When a Ga atom (bonded to 4 O at 1.85 to 2.00 Å; 1.8 Å from the defect's centre; 0.8 Å into the amorphous Al2O3 from the interface) at an O vacancy with added 2 H (charge +4; 0.7 Å into the amorphous InGa3Zn2O8 from the interface) in a stack of non-crystalline Al₂O₃ layer over a non-crystalline InGa₃Zn₂O₈ underlayer is calculated with r²SCAN ΔSCF on HSE06 geometries (remark: atoms' shifts narrowly missed their lab check; one small model of the interface; includes a wider rearrangement of the stack; the passivant doesn't stay bonded at the defect), the Ga 2p binding energy shift with respect to the same atom without the defect is 1.20 eV.

When a Ga atom (with a share of the trapped electrons; neighbours O at 1.87, 1.90 and 1.91 Å; nearest metal In at 2.73 Å; 1.7 Å from the defect) at an O vacancy (charge 0; the missing O was bonded to 2 In, 1 Ga and 1 Zn; nearest metals In at 1.4 Å, Ga at 1.7 Å, Zn at 2.5 Å, In at 2.5 Å and In at 3.7 Å) in a-In–Ga–Zn–O with cation ratio In:Ga:Zn = 3:1:1 is calculated with HSE06 ΔSCF on r²SCAN geometries (remark: not checked against measurements; a learned potential made the glass), the gallium 2p core-level binding energy minus its mean value in the film without defects is -0.51 eV.

We ran r²SCAN ΔSCF on a Ga atom (with a share of the trapped electrons; neighbours O at 1.84, 1.88 and 1.89 Å; nearest metal In at 2.63 Å; 2.2 Å from the defect) at an O vacancy holding one H (charge -1; as H on metal; the missing O was bonded to 1 In and 3 Ga; nearest metals Ga at 2.0 Å, Ga at 2.2 Å, Ga at 2.5 Å, In at 2.5 Å and In at 2.9 Å) in am-InGaZnO₄ (remark: not checked against measurements; a learned potential made the glass; metals trap two of the electrons, and in HSE06 such forms are almost never as stable as charge +1; without the cell's charged background, about 0.2 eV higher per unit of positive charge) and found that its gallium 2p core-level binding energy minus its mean value in the film without defects is -0.28 eV.

We ran HSE06 ΔSCF on r²SCAN geometries on a Ga atom (with a share of the trapped electrons; neighbours O at 1.89, 1.95 and 1.96 Å; nearest metal Ga at 2.42 Å; 3.6 Å from the defect) at interstitial H (charge -1; as a hydroxyl; nearest metals Ga at 2.6 Å, Ga at 2.6 Å, Ga at 2.8 Å, Ga at 2.9 Å and Ga at 3.1 Å) in am-Ga₂O₃ (remark: not checked against measurements; a learned potential made the glass; metals trap two of the electrons, and in HSE06 such forms are almost never as stable as charge +1; includes a lasting rearrangement of the glass; without the cell's charged background, about 0.2 eV higher per unit of positive charge) and found that its gallium 2p core-level binding energy minus its mean value in the film without defects is -0.91 eV.

We ran HSE06 ΔSCF on r²SCAN geometries on a Si–H defect pair (Si_As–Hᵢ) in GaAs (charge 0, atom: Ga with 1 Si at 2.38 Å and 3 As at 2.46 Å, 2.4 Å from the defect) (remark: such values missed their lab check, which had only other elements; one k-point can split like atoms by about 0.3 eV) and found that its Ga 2p core-level shift relative to the perfect crystal is -0.30 eV.

We ran r²SCAN ΔSCF on a Ga atom (neighbours O at 1.82, 1.87, 1.92 and 2.06 Å; H at 1.71 Å; nearest metal Zn at 2.92 Å; 1.71 Å from the defect) at interstitial H (charge -1; as H on metal; nearest metals Ga at 1.7 Å, Zn at 1.8 Å, Ga at 2.2 Å, Ga at 2.6 Å and In at 3.5 Å) in amorphous In-Ga-Zn oxide (In:Ga:Zn = 1:3:6) (remark: not checked against measurements; a learned potential made the glass; usually not the lowest form at this charge; without the cell's charged background, about 0.2 eV higher per unit of positive charge) and found that its gallium 2p core-level binding energy minus its mean value in the film without defects is -0.39 eV.

When a Ga atom (with a share of the trapped electrons; neighbours O at 1.87, 1.89 and 2.08 Å; nearest metal Ga at 2.52 Å; 1.71 Å from the defect) at an O vacancy (charge 0; the missing O was bonded to 3 Ga; nearest metals Ga at 1.6 Å, Ga at 1.7 Å, Ga at 2.4 Å, Ga at 2.8 Å and Ga at 3.2 Å) in a-In–Ga–Zn–O with cation ratio In:Ga:Zn = 1:4:1 is calculated with HSE06 ΔSCF on r²SCAN geometries (remark: not checked against measurements; a learned potential made the glass), the gallium 2p core-level binding energy minus its mean value in the film without defects is -0.19 eV.

When a Ga atom (neighbours O at 1.79, 1.86, 1.86 and 1.90 Å; nearest metal In at 3.11 Å) in amorphous In-Ga-Zn oxide (In:Ga:Zn = 1:2:1) (defect-free, quenched sample 1) is calculated with HSE06 ΔSCF on r²SCAN geometries (remark: not checked against measurements; a learned potential made the glass), the gallium 2p core-level binding energy minus its mean value in the film without defects is 0.01 eV.

We ran PBEsol ΔSCF on r²SCAN geometries on N-site F in GaN (charge 0, atom: Ga with 3 N at 1.99 to 2.06 Å, 2.8 Å from the defect) (remark: such values missed their lab check, which had only other elements) and found that its Ga 2p core-level shift relative to the perfect crystal is -0.55 eV.

When a Ga atom (neighbours O at 1.79, 1.84 and 1.85 Å; H at 1.60 Å; nearest metal Ga at 2.83 Å; 1.6 Å from the defect) at interstitial H (charge -1; as H on metal; nearest metals Ga at 1.6 Å, Zn at 1.8 Å, Ga at 2.9 Å, Ga at 3.2 Å and Zn at 3.2 Å) in a-GaZnO (Ga:Zn = 2:1) is calculated with LAK ΔSCF on r²SCAN geometries (remark: not checked against measurements; a learned potential made the glass; usually not the lowest form at this charge; includes a lasting rearrangement of the glass; without the cell's charged background, about 0.2 eV higher per unit of positive charge), the gallium 2p core-level binding energy minus its mean value in the film without defects is 0.16 eV.

We ran HSE06 ΔSCF on r²SCAN geometries on a vacancy–H defect pair (V_As–Hᵢ) in CuAu-type InGaAs₂ (In and Ga in alternate (001) planes (the real alloy is mostly random), charge +2, atom: Ga with 3 As at 2.40 to 2.41 Å, 3.1 Å from the defect) (remark: such values missed their lab check, which had only other elements; one k-point can split like atoms by about 0.3 eV) and found that its Ga 2p core-level shift relative to the perfect crystal is 0.95 eV.

We ran r²SCAN ΔSCF on a Ga atom (neighbours O at 1.83, 1.87 and 1.88 Å; H at 1.59 Å; nearest metal In at 2.87 Å; 1.59 Å from the defect) at an O vacancy holding one H (charge +1; as H on metal; the missing O was bonded to 1 In and 2 Ga; nearest metals Ga at 1.9 Å, Ga at 2.0 Å, In at 2.3 Å, In at 3.3 Å and Ga at 3.5 Å) in a-InGaO (In:Ga = 1:2) (remark: not checked against measurements; a learned potential made the glass; without the cell's charged background, about 0.2 eV higher per unit of positive charge) and found that its gallium 2p core-level binding energy minus its mean value in the film without defects is 0.01 eV.